First-principles data

- reaction HI* → H* + I* on Ir(111) precovered with 1.9 hfac per nm², 1.61 nm² cell, hfac: hexafluoroacetylacetonate: RPBE//rev-vdW-DF2 (remark: any barrier to entering the layer is left out; the saddle is mainly another motion than the bond's breaking) transition-state energy relative to the gas-phase reactant 0.16 eV